{"compound": "P2Br4", "space_group": "P-1", "system": "(012) surface", "method": "r2SCAN+D4", "surface energy [J m⁻²]": 0.10}
{"compound": "C15 Al2Ca", "system": "(111) facet", "method": "r²SCAN", "surface energy [J m⁻²]": 1.03}